First-principles data

r2SCAN on HSE06 geometries gives the complex formed by a chromium interstitial defect and gold at a substitutional site in silicon (charge -1, spin 2, about Cs symmetry, nucleus: Cr with 9 Si at 2.48 to 2.80 Å and 1 Au at 2.59 Å, part of the defect and with the most spin) (remark: not checked against measurements; sensitive to the k-mesh; rough, as it's sensitive to the k-mesh; the sign means little, as η is near 1) a quadrupole coupling eQVzz/h of ⁵³Cr of -6.45 MHz.
DD-PBE0 on HSE06 geometries gives a chromium dopant on a zirconium site in monoclinic zirconium dioxide (space group P21/c) (charge -2, spin 2, about C1 symmetry, nucleus: Cr with 4 O at 1.98 to 2.12 Å, part of the defect and with the most spin) (remark: not checked against measurements) a quadrupole coupling eQVzz/h of ⁵³Cr of -9.26 MHz.